tetragonal Mg₆ZnAl [P4/mmm, #123] was studied in DFT-HSE06, where its electronic density of states near the Fermi level (within about 0.2 eV) equals 0.353 states/eV per atom.